DFT results

Formula; Symmetry; Case; Functional; Remark; Largest spin moment on one atom [μB]
(010) Ag₂MnCr₂S₆ surface; C2/m; thickness t = 5.1 Å; DFT (LDA); -; 2.993
K₂H₆CoP₂O₈; C2/m; -; GAM; -; 2.651
(112̄0) SrMnTeO₆ surface; P312; thickness t = 10.2 Å; DFT-r2SCAN; -; 2.615
(100) RbCrI₃ surface; C2/m; thickness t = 20.4 Å; r2SCAN+rVV10; -; 3.852
Tl₂CrFeF₆; I4/mmm; -; MS1; -; 3.734
spinel MgTi₂O₄; -; nickel replacing titanium (NiTi), with 25% nickel; DFT-r2SCAN; -; 1.670
monoclinic Gd₂O₃; C2/m; -; N12; -; 6.741
(010) Y₆CoBr₁₀ surface; P1̄; thickness t = 8.0 Å; DFT-HSE06; -; 1.096
EuHg₃; -; (0001) surface slab, ≈8 Å thick, Eu → La substitution at the outermost Eu sites; DFT-r2SCAN; -; 6.996
BaVNiAs₂; I4̄m2; -; DFT-HSE06; doubtful; 1.835
HoPO4; I41/amd; (110) surface, 4.9 Å film; r2SCAN+SOC; -; 3.810
(001) PaCl₄ surface; I4₁/amd; thickness t = 13.1 Å; DFT-PBEsol; -; 0.975
VSn₂S₂Se₄; Cm; nanosheet, 2-layer slab; HSE06+D3(BJ); -; 1.334
(101̄0) Mg₂MnPd₃ surface; P3̄m1; thickness t = 7.6 Å; DFT-PBEsol; "not the ground state; doubtful: the result may have an error that comes from the set-up or the analysis"; 4.149
delafossite CuGaO2; R-3m; Mo substituting for Ga, 14.3% Mo; DFT-HSE06; doubtful: two programs disagree under PBEsol; 2.532
K₃GeSe₃; C2/m; gallium replacing germanium (GaGe), sublattice concentration 1/4; DFT-HSE06; -; 0.148